Imma MgB7(011) on Cmc21 Zn2PN3(100) / r²SCAN+rVV10 / work of separation 2.04 J/m² / shortest distance across 1.57 Å / interface dipole 0.975 eV
tetragonal Ba<sub>4</sub>Sb<sub>2</sub>O(001)/cubic Cs<sub>2</sub>PbCl<sub>6</sub>(100) junction / r²SCAN+rVV10 / work of separation 0.347 J/m² / shortest distance across 2.86 Å / interface dipole -1.23 eV
wurtzite-stannite Cu<sub>2</sub>MgSiS<sub>4</sub>(010)/t-ZrO<sub>2</sub>(101) junction / r²SCAN+rVV10 / work of separation 0.864 J/m² / shortest distance across 2.04 Å / interface dipole 0.949 eV
B3 AlSb(110) contacted by tetragonal Ti<sub>5</sub>Si<sub>4</sub>(100) / r²SCAN+rVV10 with HSE06 band edges (remark: this method failed a lab check: a barrier's change between two metals on one substrate) / electron barrier 1.19 eV / hole barrier 0.360 eV
Fm-3m Ag(111) on P42/mmc PtS(101) / r²SCAN+rVV10 (remark: this method failed a lab check: work of separation) / work of separation 1.60 J/m²
orthorhombic Ni<sub>2</sub>Si(001)/rhombohedral MgB<sub>9</sub>N(10-11) junction / r²SCAN+rVV10 / shortest distance across 1.85 Å / interface dipole 0.379 eV
body-centered cubic Ta(110)/orthorhombic GeSe(100) junction, lattice match 2 / r²SCAN+rVV10 (remark: this method failed a lab check: work of separation) / work of separation 2.75 J/m²
cubic GaAs(110) with a cubic TiCoSb(110) overlayer / r²SCAN+rVV10 with HSE06 band edges / valence offset (film less substrate) 0.362 eV / conduction offset (film less substrate) 0.457 eV
tetragonal AlInP<sub>2</sub>(100) [zincblende (110)]/tetragonal CuGaS<sub>2</sub>(101) junction / r²SCAN+rVV10 / work of separation 1.12 J/m² / shortest distance across 2.19 Å / interface dipole 0.0351 eV
trigonal CaMg<sub>2</sub>As<sub>2</sub>(0001)/orthorhombic BaZnOS(001) junction / r²SCAN+rVV10 / work of separation 0.520 J/m² / shortest distance across 2.40 Å / interface dipole -0.425 eV
1L WSi<sub>2</sub>N<sub>4</sub>/Os(10-10) interface / r²SCAN+rVV10 / unrelaxed work of separation 0.528 J/m² / spacing 3.00 Å / work function of the contact 5.16 eV / change of vacuum level on adding the sheet -1.17 eV
P-3m1 ZrTe2(0001) on P212121 BaGeO3(001) / r²SCAN+rVV10 (remark: this method failed a lab check: work of separation) / work of separation 0.306 J/m²
CuHfGeAs [#129] / DFT (r2SCAN) / volume 16 Å³ per atom
orthorhombic AlGaN<sub>2</sub>(100) [wurtzite (11-20)] with a cubic SrTe(100) overlayer / r²SCAN+rVV10 with HSE06 band edges / valence offset (film less substrate) 1.80 eV / conduction offset (film less substrate) -0.387 eV
F-43m ZnS(100) on P42/nmc HfO2(001), fit 2 / r²SCAN+rVV10 with HSE06 band edges / valence offset (film less substrate) 3.14 eV / conduction offset (film less substrate) 0.236 eV
monoclinic SrBiO<sub>3</sub>(010) with a cubic ZnFe<sub>2</sub>O<sub>4</sub>(110) overlayer / r²SCAN+rVV10 with HSE06 band edges / valence offset (film less substrate) -0.359 eV / conduction offset (film less substrate) 1.44 eV